Computed values

| formula | symmetry | system | theory | remark | result |
|---|---|---|---|---|---|
| Y$_{2}$Pd$_{2}$Ge$_{3}$ | Cmcm | - | r2SCAN meta-GGA | - | volume 19.1 Å^3/atom |
| BeSiSb$_{2}$ | I$\bar{4}$2d | (103) face | r2SCAN+rVV10 | may be polar | surface energy σ 1.05 J/m2 |